r²SCAN+rVV10 predicts that the ligand transfer F* + Si(CH3)4 → CH3* + SiF(CH3)3, which hands CH3 to a top La atom (originally bonded to 9 F) on LaF3(0001) (1.33 nm² cell) has a r(C-La) at the TS, bond formed of 2.58 Å, a r(Si-F) at the TS, bond formed of 1.71 Å, a r(Si-C) at the TS, bond broken of 2.71 Å, a r(F-La) at the TS, bond broken of 2.63 Å and a lower bound on the magnitude of the transition-state imaginary frequency of 152 cm-1.